{"compound": "O vacancy near the interface of amorphous Al2O3 on one-layer WSe2", "system": "at a depth of 3.8 Å in amorphous Al2O3 from interface 2, 3-fold coordinated by Al", "method": "HSE06+D3(BJ)", "remark": "one site in one model; a nearby site is lower; a lower state of another sort isn't counted; not converged with the cell's size; a lower structure may be missing; this method missed its lab check; includes rebonding", "total mass-weighted displacement, +2/0 [amu^½ Å]": 10.8}
{"compound": "zincblende gallium monoarsenide", "system": "Cl atom occupying an As lattice site (Cl_As), net magnetization 1 μB (q = +1), 0 μB (q = 0)", "method": "DFT-HSE06", "remark": "one charge is never the lowest (negative U)", "offset ΔQ of the potential energy curve minima for charge states +1 and 0 [amu^½ Å]": 13.50, "peak atomic displacement for the +1/0 charge-state pair [Å]": 0.92}
{"compound": "wurtzite AlN", "space_group": "P63mc", "system": "Sc on Al's site next to interstitial H, net spin 1 μB at charge 0 and 0 μB at charge -1", "method": "DFT-r2SCAN", "remark": "one charge is never the lowest (negative U)", "offset ΔQ of the potential energy curve minima for charge states 0 and -1 [amu^½ Å]": 1.38, "peak atomic displacement for the 0/-1 charge-state pair [Å]": 0.22}
{"compound": "indium gallium zinc oxide", "space_group": "P2/m, #10", "system": "N atom occupying an O lattice site complexed with a Zn-site vacancy (N_O–V_Zn), cation-ordered structure, O site coordinated by 2 Ga + 2 Zn (mean distance 1.99 Å), total magnetic moment 2 μB for q = +1 and 1 μB for q = 0", "method": "DFT-HSE06", "remark": "one charge is never the lowest (negative U)", "offset ΔQ of the potential energy curve minima for charge states +1 and 0 [amu^½ Å]": 2.95, "peak atomic displacement for the +1/0 charge-state pair [Å]": 0.17}
{"compound": "zincblende indium monophosphide", "system": "Ag atom occupying an In lattice site (Ag_In), net magnetization 1 μB (q = -1), 0 μB (q = -2)", "method": "DFT-HSE06", "offset ΔQ of the potential energy curve minima for charge states -1 and -2 [amu^½ Å]": 2.30, "peak atomic displacement for the -1/-2 charge-state pair [Å]": 0.08}
{"compound": "HfZrO4", "space_group": "Pc", "system": "N on O's site, on the O site with 2 Hf + 1 Zr neighbours at a mean 2.11 Å, net spin 0 μB at charge +1 and 1 μB at charge 0", "method": "DD-r²SCAN", "remark": "one charge is never the lowest (negative U)", "offset ΔQ of the potential energy curve minima for charge states +1 and 0 [amu^½ Å]": 6.09, "peak atomic displacement for the +1/0 charge-state pair [Å]": 0.84}
{"compound": "cubic diamond (carbon)", "system": "substitutional Mg complexed with a H interstitial (Mg_C–H_i), net magnetization 2 μB (q = +1), 1 μB (q = 0)", "method": "DD-r²SCAN", "offset ΔQ of the potential energy curve minima for charge states +1 and 0 [amu^½ Å]": 0.59, "peak atomic displacement for the +1/0 charge-state pair [Å]": 0.21}
{"compound": "monoclinic HfO2", "space_group": "P21/c", "system": "N on O's site next to Ta on Hf's site, on the O site with 3 Hf neighbours at a mean 2.08 Å, net spin 1 μB at charge +3 and 0 μB at charge +2, in a metastable form at charge +2", "method": "DFT-r2SCAN", "remark": "one charge is never the lowest (negative U); the pair isn't bound at some charges", "offset ΔQ of the potential energy curve minima for charge states +3 and +2 [amu^½ Å]": 2.84, "peak atomic displacement for the +3/+2 charge-state pair [Å]": 0.14}